When a W_i center in cubic Mg1 Se8 Zn7 (space group F-43m) (an ordered alloy) is calculated with DD-RSH-CAM (remark: a lower state may be missing; spin-orbit coupling matters here, and is left out; less sure for a partly filled d or f shell; this method missed its lab check), the transition level above valence band (+3/+2) is 1.26 eV, the transition level below conduction band (+3/+2) is 1.94 eV, the transition level above valence band (+2/+1) is 2.02 eV, the transition level below conduction band (+2/+1) is 1.18 eV, the transition level above valence band (+1/0) is 2.76 eV and the transition level below conduction band (+1/0) is 0.45 eV. We ran HSE06 hybrid DFT on an As_O center in tetragonal zinc orthostannate (Zn2SnO4) (space group P4_122) (on the 8d site with 3 Zn + 1 Sn neighbours at a mean 2.04 Å) (remark: a lower state may be missing; a charge may not be stable; an unsure finite-size correction; the carriers may be the host's own; the host's gap may be too narrow; not checked against measurements) and found that its transition level above valence band (+7/+5) is 0.08 eV and its transition level below conduction band (+7/+5) is 3.23 eV. When Mn on Ge's site in α-quartz GeO2 (space group P3121) is calculated with HSE06 hybrid DFT (remark: less sure for a partly filled d or f shell; the host's gap may be too narrow; this method missed its lab check), the transition level above valence band (+1/0) is 1.99 eV, the transition level below conduction band (+1/0) is 3.60 eV, the transition level above valence band (0/-1) is 3.46 eV and the transition level below conduction band (0/-1) is 2.12 eV. We ran HSE06 hybrid DFT on the N_O–H_i pair in theta-aluminum oxide (in its lowest form at each charge) (remark: the pair may not be bound; its two charges lie on unlike sites or axes; not checked against measurements) and found that its transition level above valence band (0/-2) is 5.80 eV, its pressure coefficient of the transition level's height above the valence band (0/-2) is 19 meV/GPa and its pressure coefficient of the transition level's depth below the conduction band (0/-2) is 26 meV/GPa. We ran r²SCAN+rVV10 with HSE06 band edges on an O_Te center in cubic Cd1 Mg3 Te4 (space group P-43m) (an ordered alloy) (remark: spin-orbit coupling matters here, and is left out; a charge may not be stable; may be too deep; the host's gap may be too narrow) and found that its transition level above valence band (-1/-2) is 2.62 eV and its transition level below conduction band (-1/-2) is 0.13 eV. We ran r2SCAN meta-GGA on the As_Si–Cl_C pair in 4H-silicon carbide (in its lowest form at each charge) (remark: its two charges lie on unlike sites or axes; not checked against measurements) and found that its transition level above valence band (+2/+1) is 1.79 eV, its pressure coefficient of the transition level's height above the valence band (+2/+1) is 6 meV/GPa and its pressure coefficient of the transition level's depth below the conduction band (+2/+1) is -3 meV/GPa. When the As_Si–Mg_Si pair in α-quartz silica (space group P3_221) (in its lowest form at each charge) is calculated with HSEsol (remark: not checked against measurements), the transition level above valence band (0/-1) is 2.12 eV, the pressure coefficient of the transition level's height above the valence band (0/-1) is -55 meV/GPa and the pressure coefficient of the transition level's depth below the conduction band (0/-1) is 159 meV/GPa. We ran HISS on the Sn_In–W_In pair in monoclinic IGZO (InGaZnO4) (space group P2/m) (with its cations ordered, on the In site with 6 O neighbours at a mean 2.19 Å and the In site with 6 O neighbours at a mean 2.19 Å, net spin 1 μB at charge +3 and 2 μB at charge +2, in a metastable form at charge +2) (remark: the pair isn't bound at some charges; this method missed its lab check) and found that its transition level above valence band (+3/+2) is 2.84 eV and its transition level below conduction band (+3/+2) is 1.21 eV. We ran r²SCAN+rVV10 with HSE06 band edges on a Co_i center in monoclinic arsenic selenide (space group P2_1/c) (remark: a lower state may be missing; less sure for a partly filled d or f shell; a charge may not be stable) and found that its transition level above valence band (+1/0) is 1.31 eV, its transition level below conduction band (+1/0) is 0.68 eV, its transition level above valence band (0/-1) is 1.36 eV, its transition level below conduction band (0/-1) is 0.64 eV, its transition level above valence band (-1/-2) is 1.94 eV and its transition level below conduction band (-1/-2) is 0.06 eV. When a Va_Ti center in rutile titanium dioxide (space group P4_2/mnm) (net spin 0 μB at charge -2 and 1 μB at charge -3, in a metastable form at charge -3) is calculated with DD-r²SCAN (remark: one charge is never the lowest (negative U); depends on the cell's size), the transition level above valence band (-2/-3) is 3.00 eV and the transition level below conduction band (-2/-3) is 0.47 eV. When an Ag_C center in orthorhombic silicon carbodiimide nitride (Si2CN4) (space group Aea2) is calculated with DD-RSH-CAM (remark: less sure for a partly filled d or f shell), the transition level above valence band (+1/0) is 2.60 eV, the transition level below conduction band (+1/0) is 4.85 eV, the transition level above valence band (0/-1) is 3.20 eV, the transition level below conduction band (0/-1) is 4.26 eV, the transition level above valence band (-1/-2) is 3.90 eV and the transition level below conduction band (-1/-2) is 3.56 eV. When a Pt_Zr center in monoclinic zirconium dioxide (net spin 1 μB at charge -3 and 0 μB at charge -4, in a metastable form at charge -3) is calculated with HISS (remark: it has rearranged away from the named sites; one charge is never the lowest (negative U); this method missed its lab check), the transition level above valence band (-3/-4) is 4.39 eV and the transition level below conduction band (-3/-4) is 1.74 eV. We ran DD-RSH-CAM on interstitial Mo in rhombohedral Bi2Te3 (space group R-3m) (remark: a lower state may be missing; spin-orbit coupling matters here, and is left out; less sure for a partly filled d or f shell; this method missed its lab check) and found that its transition level above valence band (+3/+1) is 0.64 eV and its transition level below conduction band (+3/+1) is 0.06 eV. We ran r²SCAN with HSE06 band edges on a Cr_Mg center in cubic Mg1 Se4 Zn3 (space group P-43m) (an ordered alloy) (remark: less sure for a partly filled d or f shell; a charge may not be stable; the host's gap may be too narrow; this method missed its lab check) and found that its transition level above valence band (+2/+1) is 0.28 eV and its transition level below conduction band (+2/+1) is 2.36 eV. When the S_Si–Cl_i pair in diamond cubic silicon (space group Fd-3m) (in its lowest form at each charge) is calculated with DD-r²SCAN, the transition level above valence band (+1/0) is 0.85 eV, the pressure coefficient of the transition level's height above the valence band (+1/0) is 19 meV/GPa and the pressure coefficient of the transition level's depth below the conduction band (+1/0) is -36 meV/GPa. When a Ta_i center in hexagonal molybdenum ditelluride is calculated with HSE06 hybrid DFT (remark: a lower state may be missing; not converged with the cell's size; spin-orbit coupling matters here, and is left out; less sure for a partly filled d or f shell; this method missed its lab check), the transition level above valence band (+1/0) is 0.26 eV, the transition level below conduction band (+1/0) is 0.95 eV, the transition level above valence band (0/-1) is 0.69 eV and the transition level below conduction band (0/-1) is 0.51 eV.